Formula, System, Method, Remark, IR band intensity per simulation cell (electric field along the surface normal) [km/mol]
α-cristobalite SiO₂(101) slab bearing 4.9 single silanols (≡Si-OH) per square nanometer of surface, "band of the O-H stretch of weakly hydrogen-bonded OH bonded to Si (one mode per cell) at the reacting site after the step O-HfCl3* + Me2NNH2 → O-HfCl2(NHNMe2)* + HCl (earlier: HfCl4 binds at O-H and loses Cl as HCl), 1.6 nm² cell", PBEsol, not checked against measurements; the product may have lower forms, 5.1